{"formula": "Ru2Al3", "sg": "I4/mmm", "case": "neutral Al vacancy (next to 9 Al and 5 Ru), 25-atom cell", "xc": "optB88-vdW", "density of states within about 0.4 eV of the Fermi level [states/eV per atom]": 0.444}
{"formula": "Zr₂CN", "sg": "#166", "case": "neutral C-site vacancy (V(C)), 28 atoms/cell", "xc": "PBEsol", "density of states within about 0.4 eV of the Fermi level [states/eV per atom]": 0.267}
{"formula": "LaB6", "sg": "Pm-3m", "case": "Al substituting for B, 4.17% Al", "xc": "PBE", "remark": "doubtful", "density of states within about 0.4 eV of the Fermi level [states/eV per atom]": 0.127}
{"formula": "Hf3Zr4C2N5", "sg": "I4mm", "case": "O substituting for N (next to 1 Hf and 5 Zr), 20% O", "xc": "SCAN", "density of states within about 0.4 eV of the Fermi level [states/eV per atom]": 0.283}
{"formula": "WRuO₄", "sg": "#65", "case": "biaxially strained by -2% in the (010) plane (tetragonal {110})", "xc": "PBEsol", "density of states within about 0.4 eV of the Fermi level [states/eV per atom]": 0.473}
{"formula": "Ta3Nb", "sg": "Fm-3m", "case": "Ti substituting for Ta (next to 4 Nb and 4 Ta), 1 in 24", "xc": "r2SCAN", "density of states within about 0.4 eV of the Fermi level [states/eV per atom]": 1.288}
{"formula": "Li₃Mg₃Ag₂", "sg": "#38", "case": "Sn incorporated on the Li sublattice (Sn(Li)) (site 1 of 2), 1/12 substitution", "xc": "PBE", "density of states within about 0.4 eV of the Fermi level [states/eV per atom]": 0.351}
{"formula": "Be₃FeCoZn₃", "sg": "#115", "xc": "PBE", "density of states within about 0.4 eV of the Fermi level [states/eV per atom]": 0.483, "spin polarisation near the Fermi level [%]": -10.08, "largest spin moment on one atom [μB]": 1.754}
{"formula": "GaBNSb", "sg": "#160", "case": "Si incorporated on the B sublattice (Si(B)), 1/7 substitution", "xc": "rev-vdW-DF2", "density of states within about 0.4 eV of the Fermi level [states/eV per atom]": 0.168}
{"formula": "Ta3NbSi4C8", "sg": "P3m1", "xc": "PBE", "density of states within about 0.4 eV of the Fermi level [states/eV per atom]": 0.245}
{"formula": "Rh₃Al", "sg": "#194", "case": "neutral Rh-site vacancy (V(Rh)), 24 atoms/cell", "xc": "LDA", "density of states within about 0.4 eV of the Fermi level [states/eV per atom]": 1.058}
{"formula": "ordered Mg₀.₅Zn₀.₅Ag₃", "sg": "#123", "xc": "PBEsol", "density of states within about 0.4 eV of the Fermi level [states/eV per atom]": 0.286}
{"formula": "Ta2W2Ge3Si5", "sg": "Pm", "xc": "PBEsol", "density of states within about 0.4 eV of the Fermi level [states/eV per atom]": 0.255}
{"formula": "ordered Zr₀.₅Ti₀.₅C", "sg": "#166", "case": "Hf incorporated on the Ti sublattice (Hf(Ti)), 1/7 substitution", "xc": "PBEsol", "density of states within about 0.4 eV of the Fermi level [states/eV per atom]": 0.166}
{"formula": "CoP₃", "sg": "#204", "xc": "LAK", "remark": "doubtful", "density of states within about 0.4 eV of the Fermi level [states/eV per atom]": 0.021}
{"formula": "HfTa₂Nb₂C₅", "sg": "#8", "case": "neutral C-site vacancy (V(C)) (next to 3 Nb and 3 Ta), 30 atoms/cell", "xc": "r2SCAN+SOC", "remark": "doubtful: the average over energy may be far from the value at the Fermi level itself, and can even change the other way", "density of states within about 0.4 eV of the Fermi level [states/eV per atom]": 0.285}
{"formula": "HfZr2TiN4", "sg": "P2/m", "case": "C substituting for N (next to 2 Hf, 1 Ti and 3 Zr), 1 in 16", "xc": "PBEsol", "density of states within about 0.4 eV of the Fermi level [states/eV per atom]": 0.343}
{"formula": "TaWAs4", "sg": "Cm", "case": "neutral As-on-W antisite, 36-atom cell", "xc": "LDA", "density of states within about 0.4 eV of the Fermi level [states/eV per atom]": 0.321}
{"formula": "HfZr₂TiSi₄", "sg": "#6", "case": "neutral Si-site vacancy (V(Si)) (site 1 of 4), 32 atoms/cell", "xc": "r2SCAN+D3(BJ)-ATM", "density of states within about 0.4 eV of the Fermi level [states/eV per atom]": 0.437}
{"formula": "CsOs₂O₆", "sg": "#141", "xc": "r2SCAN", "density of states within about 0.4 eV of the Fermi level [states/eV per atom]": 0.598}
{"formula": "Ta2WMoC4", "sg": "Amm2", "case": "neutral Ta vacancy (site 1 of 2), 24-atom cell", "xc": "PBE", "density of states within about 0.4 eV of the Fermi level [states/eV per atom]": 0.418}
{"formula": "Ti₃CN₂", "sg": "#164", "case": "neutral interstitial C (Cᵢ), 24 atoms/cell", "xc": "PBEsol", "density of states within about 0.4 eV of the Fermi level [states/eV per atom]": 0.359}
{"formula": "CoAgCu", "sg": "#156", "case": "Mn incorporated on the Co sublattice (Mn(Co)), 25% Mn substitution", "xc": "optB86b-vdW", "remark": "not the ground state", "density of states within about 0.4 eV of the Fermi level [states/eV per atom]": 0.797, "spin polarisation near the Fermi level [%]": -50.89, "net spin moment of the cell [μB]": 7.945, "largest spin moment on one atom [μB]": 3.402}
{"formula": "Mo₃CP₂", "sg": "#155", "case": "Ta incorporated on the Mo sublattice (Ta(Mo)), 8.33% Ta substitution", "xc": "r2SCAN+SOC", "density of states within about 0.4 eV of the Fermi level [states/eV per atom]": 0.389}
{"formula": "TiNbB₂", "sg": "#38", "xc": "PBEsol", "remark": "doubtful: the average over energy may be far from the value at the Fermi level itself, and can even change the other way", "density of states within about 0.4 eV of the Fermi level [states/eV per atom]": 0.418}
{"formula": "CaAl₂Si₂", "sg": "#164", "case": "Ga incorporated on the Al sublattice (Ga(Al)), 16.7% Ga substitution", "xc": "PBEsol", "density of states within about 0.4 eV of the Fermi level [states/eV per atom]": 0.162}
{"formula": "La₂PtZnGe₂", "sg": "#187", "xc": "PBEsol", "density of states within about 0.4 eV of the Fermi level [states/eV per atom]": 0.642}
{"formula": "Ni", "measured": "ordered moment 0.6 μB (fcc, for Ni, 0 K, neutron diffraction)", "xc": "r2SCAN", "density of states within about 0.4 eV of the Fermi level [states/eV per atom]": 1.167, "spin polarisation near the Fermi level [%]": -76.41, "largest spin moment on one atom [μB]": 0.787}
{"formula": "Ti3HfCN3", "sg": "P4/mmm", "case": "neutral Hf vacancy, 32-atom cell", "xc": "PBE", "density of states within about 0.4 eV of the Fermi level [states/eV per atom]": 0.333}
{"formula": "La₃Al₁₁", "sg": "#12", "case": "Y incorporated on the La sublattice (Y(La)) (site 2 of 2), 1/6 substitution", "xc": "r2SCAN", "density of states within about 0.4 eV of the Fermi level [states/eV per atom]": 0.325}
{"formula": "ThSc₃As₄", "sg": "#221", "case": "Ta incorporated on the Th sublattice (Ta(Th)), 1/4 substitution", "xc": "PBEsol", "density of states within about 0.4 eV of the Fermi level [states/eV per atom]": 0.300}
{"formula": "ordered Ge₀.₅Si₄.₅C₂", "sg": "#8", "case": "P incorporated on the Si sublattice (P(Si)) (site 4 of 9), 1/18 substitution", "xc": "PBEsol", "remark": "doubtful: it relaxed to a cell whose proportions differ from the given one's by over 8%", "density of states within about 0.4 eV of the Fermi level [states/eV per atom]": 0.154}